When an O atom (bonded to 1 In and 2 Ga; 3.08 Å from the defect) at an O vacancy (charge 0; the missing O was bonded to 1 In and 3 Ga; nearest metals Ga at 1.5 Å, Ga at 2.0 Å, Ga at 2.4 Å, In at 2.5 Å and Ga at 3.2 Å) in amorphous In-Ga-Zn oxide (In:Ga:Zn = 1:4:1) is calculated with DFT (r2SCAN) (remark: not checked against measurements; a learned potential made the glass; with the core hole its sign may differ), the initial-state O 1s core-level binding energy shift relative to the O average in the defect-free film is 0.02 eV and the initial-state ΔBE(O 1s) vs. the same atom without the defect is 0.03 eV.